Simulation summary

| compound | system | theory | remark | result |
|---|---|---|---|---|
| shorted FeCAP made of (001)-oriented Pca21 HfO2 and Ru(0001) electrodes | 8 cation planes thick, hcp Ru strained to fit the film, abrupt single-domain model, polarization counted from cubic fluorite, polarized from bottom to top, with one O moved from the film's outermost layer into the electrode at the top interface, one per 79 Å², neutral cell, planes counted from the interface that the polarization points away from | r2SCAN+rVV10 | not checked against measurements; the electrode is strained by up to 6.4% | density of states at the Fermi level in cation plane 7 0.0069 per eV per cation; density of states at the Fermi level in cation plane 8 0.14 per eV per cation |
| shorted capacitor of tetragonal (P4mm) BaTiO3 (001) on SrO-ended SrRuO3(001) and under Au(001) | 17 cation planes thick, ending in TiO2, cubic perovskite SrRuO3 and fcc Au strained to fit the film, abrupt single-domain model, polarized away from the top interface, reached by spontaneous reversal from the opposite polarity, planes counted from the interface that the polarization points away from | r2SCAN+rVV10 | not checked against measurements | density of states at the Fermi level in cation plane 7 5.7e-05 per eV per cation; density of states at the Fermi level in cation plane 8 6.4e-07 per eV per cation; density of states at the Fermi level in cation plane 9 3.9e-05 per eV per cation; density of states at the Fermi level in cation plane 10 7.2e-07 per eV per cation; density of states at the Fermi level in cation plane 11 7.8e-05 per eV per cation; density of states at the Fermi level in cation plane 12 3.2e-06 per eV per cation |
| short-circuited Pt(111)/wurtzite Al0.67Sc0.33N(0001)/Pt(111) capacitor | 8 cation planes thick, ordered alloy with zigzag chains of the rarer cation, fcc Pt strained to fit the film, abrupt single-domain model, with Ti in place of the metal of the electrode's first plane at its top interface, polarized toward the top interface, planes counted from the interface that the polarization points away from | r2SCAN+rVV10 | not checked against measurements; an electrode reconstructed | density of states at the Fermi level in cation plane 7 0.0084 per eV per cation; density of states at the Fermi level in cation plane 8 0.059 per eV per cation |
| slab of hexagonal wurtzite Al0.67Sc0.33N(0001) in contact on both sides with the (0001) surface of short-circuited ruthenium electrodes | 8 cation planes thick, ordered alloy with zigzag chains of the rarer cation, hcp Ru strained to fit the film, abrupt single-domain model, polarized from bottom to top, with one N moved from the film's outermost layer into the electrode at the top interface, one per 83 Å², neutral cell, planes counted from the interface that the polarization points away from | r2SCAN+rVV10 | not checked against measurements | density of states at the Fermi level in cation plane 7 0.0079 per eV per cation; density of states at the Fermi level in cation plane 8 0.056 per eV per cation |
| a shorted capacitor of polar (Pca21) Hf0.5Zr0.5O2 (001) between Mo(110) electrodes | 8 cation planes thick, ordered alloy, bcc Mo strained to fit the film, abrupt single-domain model, polarization counted from cubic fluorite, with V in place of all the outermost cations and 1/2 O added for each outermost cation at its top interface, polarized toward the top interface, planes counted from the interface that the polarization points away from | r2SCAN+rVV10 | not checked against measurements | density of states at the Fermi level in cation plane 7 0.043 per eV per cation; density of states at the Fermi level in cation plane 8 2.0 per eV per cation |
| short-circuited TiN(111)/Hf0.5Zr0.5O2(001)/TiN(111) capacitor with a polar Pca2_1 film and Ti-terminated electrodes | 8 cation planes thick, ordered alloy, rock-salt TiN strained to fit the film, abrupt single-domain model, polarization counted from cubic fluorite, polarized from bottom to top, with one added O atom between cation planes 4 and 5 from the bottom, one per 79 Å², neutral cell, planes counted from the interface that the polarization points away from | r2SCAN+rVV10 | not checked against measurements; the added atom left the layer that it was put in; the film became distorted at an interface | density of states at the Fermi level in cation plane 7 0.057 per eV per cation; density of states at the Fermi level in cation plane 8 0.33 per eV per cation |
| wurtzite Al0.67Sc0.33N (0001) film on a Pt(111) bottom contact and under a W(110) top contact, electrodes shorted | 8 cation planes thick, ordered alloy with zigzag chains of the rarer cation, fcc Pt and bcc W strained to fit the film, abrupt single-domain model, polarized toward the top interface, planes counted from the interface that the polarization points away from | r2SCAN+rVV10 | not checked against measurements; an electrode reconstructed | density of states at the Fermi level in cation plane 7 0.0092 per eV per cation; density of states at the Fermi level in cation plane 8 0.039 per eV per cation |